Calculated properties

At the r2SCAN meta-GGA level, dissolved Au in B2Ti [No. 191] (element-rich limits at μ_i = μ_i(pure element) or where a vacancy formation energy reaches zero, other compounds neglected) (remark: this method missed its lab check; may not be converged with the cell's size; this route is in doubt) shows an equilibrium activation energy of diffusion by Ti vacancies, from its most stable site (Ti-rich) of 12.47 eV and an equilibrium activation energy of diffusion by Ti vacancies, from its most stable site (B-rich) of 6.52 eV. According to RPBE at r2SCAN's lattice, the P-vacancy pair (P_{N}–V_{N}) in wurtzite GaN (charge 0, Cs symmetry, local vibrational mode: the 3rd highest of 3, in a phonon gap) (remark: its lab check passed, but had no case like this) has a harmonic wavenumber of 442 cm-1. At the HSE06 hybrid DFT level, substitutional vanadium on the Ga site in monoclinic Ga2O3 (most stable configuration of each charge state) (remark: not checked against measurements) shows a transition level above valence band (+1/0) of 2.35 eV, a pressure coefficient of the transition level's height above the valence band (+1/0) of 16 meV/GPa and a pressure coefficient of the transition level's depth below the conduction band (+1/0) of 31 meV/GPa. At the r2SCAN meta-GGA level, O at an interstitial site in amorphous In-Ga-Zn oxide (In:Ga:Zn = 2:1:1 at. ratio) (site hosting a peroxo group at defect charge 0, one O neighboring Ga at 2.01 Å and In at 2.18 Å, its partner three In at 2.20, 2.21 and 2.60 Å, Fermi level at the bottom of the conduction band, with respect to 1/2 O2) (remark: a learned potential made the glass; not checked against measurements, and a related check on crystals missed; one site in one model; includes a lasting rearrangement of the glass) shows a formation energy (charge -2) of -0.60 eV. According to rev-vdW-DF2, the band of the antisymmetric C-H stretch of CH3 bonded to N (2 modes per cell) at the reacting site before the step NMe2* → NMe* + CH3* (earlier: NMe2 is adsorbed alone) on pristine Mo(110) (cell area 1.1 nm²) has a mean length of the stretching bonds of 1.107 Å. According to CCSD(T) with measured sublimation enthalpies, the reaction Ni(acac)2(g) + 8 H2O2(g) → Ni(s) + 10 CO2(g) + 15 H2(g) (acac: acetylacetonate) has a reaction enthalpy at 298 K of -21.50 eV. At the r2SCAN+rVV10 level, an unsupported 6-cation-layer Hf0.5Zr0.5O2 (100) slab cleaved from the antipolar Pbca phase (hkl relative to a 10.0 Å × 5.2 Å × 5.1 Å cell, alternating Hf and Zr cation planes, each surface covered with 1 HCl per 27 Å² cell) (remark: not checked against measurements) shows a mean bond length of OH bound to 2 cations (at the surface) of 2.13 Å and a mean Bader charge of OH bound to 2 cations (at the surface) of -0.67 e. At the DD-PBE0 on HSE06 geometries level, the C-P pair (C_{P}–P_{In}) in zinc-blende InP (charge 0, spin 1/2, about Cs symmetry, nucleus: P with 3 In at 2.56 to 2.58 Å and 1 P at 2.60 Å, with the most spin) shows a net spin on the atom (in its Voronoi cell) of 0.231 electrons.